Computed values

Sb₂Te (0001) [P3̄m1] grown on Bi₂Se₃ (0001) [R3̄m]; r2SCAN+rVV10; d_min (film–substrate): 3.58 Å; interfacial dipole energy: -0.70 eV